First-principles data

[GGA-PBEsol] (10-10) Zr2NiZn3 surface [P6_3/mmc], 4.4 Å thick film: electron work function = 3.62 eV